Computed values

1. cubic boron monoarsenide (BAs) in F$\bar{4}$3m, No. 216, compressive loading in the [111] direction, uniaxial stress state: DFT (r2SCAN) true compressive stress (at 12% compressive strain) 50.6 GPa, true compressive stress (at 14% compressive strain) 59.9 GPa, true compressive stress (at 16% compressive strain) 69.1 GPa, true compressive stress (at 18% compressive strain) 78.0 GPa, true compressive stress (at 20% compressive strain) 86.3 GPa, true compressive stress (at 22% compressive strain) 93.3 GPa